Simulation summary

face-centered cubic Pt / EAM (force field) / arithmetic mean of the Voigt and Reuss shear moduli: 42.99 GPa / aggregate Young's modulus Y (VRH): 121.6 GPa / C11: 264.8 GPa / C12: 222.5 GPa / C44: 68.95 GPa / polycrystalline Poisson's ratio ν (Hill average): 0.414 [observed: shear modulus = 63.12 GPa (298 K), Young's modulus = 171 GPa (fcc, 293 K, static), C11 = 347 GPa (fcc), C12 = 250.7 GPa (fcc, 298 K), C44 = 76 GPa (fcc), Poisson's ratio = 0.377]
TiCoNi6 (P4/mmm) / GGA-PBEsol / net magnetic moment μ: 0.44 Bohr magnetons per atom
Y2HfN3 (I4/mmm) / PET-OMAD-S (machine-learned potential) / lowest optical-branch frequency at the BZ center (negative for an imaginary mode): 143.7 cm⁻¹
Hf2TaIr (P4/mmm), (110) surface, film thickness 4.6 Å / r2SCAN+rVV10 / surface formation energy: 2.15 J/m2